Simulation summary

crystal  space group  system  method  result
Eu3La3Ga2O10  #42  -  MACE-MPA-0 (machine-learned potential)  lowest zone-center optical phonon frequency (negative if imaginary) -132.8 1/cm
Sc2O2Se  #139  -  AM05  lowest zone-center optical phonon frequency (negative if imaginary) 28.80 1/cm
PtPdSi  #216  -  LDA  lowest zone-center optical phonon frequency (negative if imaginary) 187.1 1/cm
ordered Cd0.25Zn0.75O  #156  -  PET-OMAD-S+D3(BJ) (machine-learned potential)  lowest zone-center optical phonon frequency (negative if imaginary) 41.87 1/cm
bismuth telluride  -  sheet  PBE+D3(BJ)  lowest zone-center optical phonon frequency (negative if imaginary) 39.23 1/cm
Hf2AgCd  #99  -  PW91  lowest zone-center optical phonon frequency (negative if imaginary) 80.74 1/cm
AgYSe2  P3m1  -  GGA-PBEsol  lowest zone-center optical phonon frequency (negative if imaginary) 55.25 1/cm
In4Ga3AlN8  #6  -  MACE-MPA-0 (machine-learned potential)  lowest zone-center optical phonon frequency (negative if imaginary) 66.56 1/cm
boron thiophosphate  #23  +3.6% biaxial strain in the (001) plane  PBEsol+D3(BJ)  lowest zone-center optical phonon frequency (negative if imaginary) 95.77 1/cm
Zn2GeSiN4  Pc  -  PET-OMat-S (machine-learned potential)  lowest zone-center optical phonon frequency (negative if imaginary) 128.6 1/cm
thallium bismuth sulfide  #166  -2.4% uniaxial strain along [11-20]  LDA  lowest zone-center optical phonon frequency (negative if imaginary) 51.51 1/cm
Ca2VN3  #15  +1.5% biaxial strain in the (001) plane  GGA-PBEsol  lowest zone-center optical phonon frequency (negative if imaginary) 78.22 1/cm; average ε∞ 7.024; n∞ (orientational average) 2.650
SbBN2  P-3m1  -  r²SCAN+rVV10  lowest zone-center optical phonon frequency (negative if imaginary) 16.70 1/cm
TiGe3C4  P3m1  -  GFN1-xTB (tight binding)  lowest zone-center optical phonon frequency (negative if imaginary) 85.98 1/cm
mercury gallium telluride  #82  -  GGA-PBE  lowest zone-center optical phonon frequency (negative if imaginary) 40.59 1/cm
Ti2CN  #123  at 8 GPa  SevenNet-0 (machine-learned potential)  lowest zone-center optical phonon frequency (negative if imaginary) 204.0 1/cm
WNi  #166  -  EAM (force field)  lowest zone-center optical phonon frequency (negative if imaginary) 101.8 1/cm
L12 Ni3Ge  #221  at 4 GPa  GGA-PBEsol  lowest zone-center optical phonon frequency (negative if imaginary) 179.6 1/cm
Ag2ScAlO4  P-3m1  -  revPBE  lowest zone-center optical phonon frequency (negative if imaginary) 39.34 1/cm
CoPd2Si6  #71  -  MACE-MPA-0 (machine-learned potential)  lowest zone-center optical phonon frequency (negative if imaginary) 72.46 1/cm
MoSSe  P-6m2  +1% biaxial strain in the (0001) plane  PBE+D3(BJ)  lowest zone-center optical phonon frequency (negative if imaginary) 31.55 1/cm
NbW  Cmmm  +1.5% uniaxial strain along [010]  GGA-PBE  lowest zone-center optical phonon frequency (negative if imaginary) 168.1 1/cm
germanium monosulfide  -  sheet, +2.4% uniaxial strain in its plane, at right angles to a shortest lattice vector  LDA  lowest zone-center optical phonon frequency (negative if imaginary) 78.80 1/cm
vacancy-ordered double perovskite Cs2TeCl6  Fm-3m  -  GGA-PBEsol  lowest zone-center optical phonon frequency (negative if imaginary) 43.34 1/cm; average ε∞ 3.388
wurtzite SnC  P63mc  -  GGA-PBE  lowest zone-center optical phonon frequency (negative if imaginary) 97.56 1/cm
Si2CGe  #115  +1% biaxial strain in the (001) plane  PET-OMAD-S (machine-learned potential)  lowest zone-center optical phonon frequency (negative if imaginary) 172.1 1/cm
GeSi4C4Sn  #156  -  PET-OMat-S (machine-learned potential)  lowest zone-center optical phonon frequency (negative if imaginary) 81.58 1/cm
AuNiZn2  #225  -  MACE-MPA-0 (machine-learned potential)  lowest zone-center optical phonon frequency (negative if imaginary) 104.5 1/cm
wurtzite cadmium sulfide  #186  -0.75% biaxial strain in the (0001) plane  GGA-PBE  lowest zone-center optical phonon frequency (negative if imaginary) 42.71 1/cm
GaAlPSb  #156  -  MACE-MPA-0 (machine-learned potential)  lowest zone-center optical phonon frequency (negative if imaginary) 65.74 1/cm
ordered Si0.5Ge0.5  #40  +1.6% uniaxial strain along [100], other dimensions held  Tersoff (force field)  lowest zone-center optical phonon frequency (negative if imaginary) 123.7 1/cm
SnSiO4  P2  -  SevenNet-l3i5+D3(BJ) (machine-learned potential)  lowest zone-center optical phonon frequency (negative if imaginary) 62.39 1/cm